First-principles data

1. VSnSSe3 [Pm, monoclinic], two-dimensional structure, 1-layer-thick film: HSE06+D3(BJ) (remark: doubtful: it includes the strain energy of another functional's geometry) formation energy from the elements -0.5 eV atom⁻¹
2. (110) MgRhPdZn surface [F-43m, cubic], thickness t = 6.4 Å: PBEsol E_vac − EF 4.5 eV
3. SrCuAuSn2 [P1, triclinic]: PBEsol average volume per atom 23 Å^3/atom
4. (11-20) Zr2InN surface [R-3m, rhombohedral], thickness t = 9.8 Å: PBEsol mean density of states in a window of roughly ±0.2 eV centred on EF 0.439 states/eV per atom
5. (10-11) β-ThSi2 surface, thickness t = 10.7 Å: PBEsol (remark: doubtful) mean density of states in a window of roughly ±0.2 eV centred on EF 0.685 states/eV per atom
6. HfTi4C5 [I4/mmm, tetragonal], neutral titanium vacancy (site 2 of 2), simulation box of 50 atoms: mTASK (remark: doubtful: the cell's symmetry or starting geometry may have kept it from a lower structure) mean density of states in a window of roughly ±0.4 eV centred on EF 0.183 states/eV per atom
7. 1T-ZrTe2, rhodium-on-zirconium substitution, substituted fraction x = 1/9: HSE06+D3(BJ) (remark: doubtful: it includes the strain energy of another functional's geometry) substitution energy 2.2 eV
8. LuSc5IrO12 [P1, triclinic]: r2SCAN B0 175 GPa
9. Sc4RhPd3 [P4/mmm, tetragonal], indium-on-palladium substitution (next to 6 Pd and 8 Sc), substituted fraction x = 1/12: HSE06 mean density of states in a window of roughly ±0.4 eV centred on EF 0.498 states/eV per atom
10. (001) epsilon-FeSi surface [P213, cubic], thickness t = 6.6 Å: r2SCAN γ_surf 2.0 J/m^2
11. Bi4S3O3 [Cc, monoclinic]: PBEsol (remark: doubtful: the cell and its end members may not have kept one structure) ΔE_mix vs. P31c Bi2O3 and P31c Bi2S3 45.64 meV atom⁻¹
12. CsNaLi4Bi2 [P3m1, trigonal]: HSE06 (remark: doubtful: the cell and its end members may not have kept one structure) ΔE_mix vs. P3m1 CsNa5Bi2 and P3m1 CsLi5Bi2 -4.277 meV atom⁻¹